Relaxed structures from a DFT study of the reaction Ru(acac)3* → Ru(CH3C(O)CHC(CH2)O)(acac)2* + H* on Ru(10-15) precovered with 5.9 O per nm²

They can include metastable forms and reference structures, such as a clean host or a free molecule. Learned potentials proposed many of the starting structures, and made any amorphous part.

A slab (O10Ru100), relaxed in rev-vdW-DF2 with the first 50 atoms held:
110
Lattice="14.2115 0 0 -6.4626 11.9131 0 0 0 27.5" pbc="T T F"
Ru 7.378 0.919 6
Ru 6.086 3.301 6
Ru 4.793 5.684 6
Ru 3.501 8.067 6
Ru 2.208 10.449 6
Ru 0.273 0.148 6.134
Ru -1.02 2.53 6.134
Ru -2.312 4.913 6.134
Ru -3.605 7.296 6.134
Ru -4.897 9.678 6.134
Ru 4.793 1.058 6.803
Ru 3.501 3.441 6.803
Ru 2.208 5.824 6.803
Ru 0.916 8.206 6.803
Ru -0.377 10.589 6.803
Ru 11.899 0.287 6.937
Ru 10.607 2.67 6.937
Ru 9.314 5.053 6.937
Ru 8.022 7.435 6.937
Ru 6.729 9.818 6.937
Ru 2.208 1.198 7.607
Ru 0.916 3.581 7.607
Ru -0.377 5.963 7.607
Ru -1.669 8.346 7.607
Ru -2.962 10.729 7.607
Ru 9.314 0.427 7.741
Ru 8.022 2.81 7.741
Ru 6.729 5.192 7.741
Ru 5.437 7.575 7.741
Ru 4.144 9.957 7.741
Ru -0.377 1.338 8.41
Ru -1.669 3.72 8.41
Ru -2.962 6.103 8.41
Ru -4.254 8.485 8.41
Ru -5.547 10.868 8.41
Ru 6.729 0.567 8.544
Ru 5.437 2.949 8.544
Ru 4.144 5.332 8.544
Ru 2.852 7.714 8.544
Ru 1.559 10.097 8.544
Ru 11.25 1.477 9.214
Ru 9.957 3.86 9.214
Ru 8.665 6.242 9.214
Ru 7.372 8.625 9.214
Ru 6.08 11.008 9.214
Ru 4.144 0.706 9.348
Ru 2.852 3.089 9.348
Ru 1.559 5.471 9.348
Ru 0.267 7.854 9.348
Ru -1.026 10.237 9.348
Ru 8.653 1.615 9.976
Ru 7.391 4.007 10.007
Ru 6.095 6.388 10.001
Ru 4.8 8.768 10.014
Ru 3.503 11.164 10.013
Ru 1.554 0.844 10.104
Ru -2.326 7.997 10.12
Ru -3.597 10.365 10.147
Ru 0.284 3.226 10.165
Ru -1.013 5.617 10.166
Ru 6.056 1.751 10.821
Ru 4.783 4.142 10.784
Ru 3.496 6.514 10.81
Ru 2.18 8.893 10.821
Ru 0.887 11.274 10.839
Ru 13.15 0.977 10.928
Ru 11.9 3.374 10.911
Ru 10.579 5.731 10.935
Ru 9.291 8.124 10.914
Ru 8.001 10.507 10.913
Ru 0.911 6.634 11.605
Ru -1.676 11.421 11.592
Ru 3.52 1.906 11.651
Ru 2.179 4.29 11.668
Ru 8.006 5.887 11.739
Ru 6.692 8.265 11.741
Ru -0.354 9.067 11.651
Ru 5.397 10.634 11.74
Ru 10.643 1.103 11.764
Ru 9.309 3.556 11.771
Ru -4.271 11.522 12.349
Ru -0.315 4.456 12.392
Ru 7.968 1.25 12.502
Ru 0.898 2.007 12.453
Ru 6.657 3.671 12.469
Ru 5.408 5.996 12.47
Ru -1.676 6.781 12.452
Ru 4.135 8.436 12.454
Ru -3.054 9.244 12.459
Ru 2.855 10.74 12.464
Ru 12.58 2.19 13.146
Ru 8.592 9.376 13.107
Ru 7.338 11.588 13.135
O 9.6 2.117 13.182
Ru 4.223 3.869 13.235
Ru 11.279 4.598 13.152
Ru 9.916 6.913 13.177
O 2.578 1.313 13.325
Ru 5.522 1.517 13.328
Ru 2.949 6.156 13.313
O -1.362 8.565 13.281
Ru 1.666 8.618 13.382
Ru 0.398 11.004 13.396
O -0.092 1.339 14.111
O -1.263 3.928 14.063
O -4.105 8.689 14.131
O -2.686 6.281 14.157
O 2.221 7.179 14.631
O 5.978 0.344 14.652
O 1.044 9.814 14.726
